Calculated properties

* low-density a-InGaZnO4 model with ρ = 5.24 g·cm⁻³, O atom (bonded to 2 In and 2 Zn; 3.34 Å from the defect) at interstitial H (charge -1; as a hydroxyl; nearest metals Ga at 2.4 Å, Zn at 2.8 Å, In at 2.9 Å, Ga at 3.0 Å and Ga at 3.2 Å): LAK on r²SCAN geometries (remark: such values missed their lab check; a learned potential made the glass; it may ionize in a larger cell; metals trap two of the electrons, and in HSE06 such forms are almost never as stable as charge +1; includes a lasting rearrangement of the glass) ¹⁷O C_Q 2.34 MHz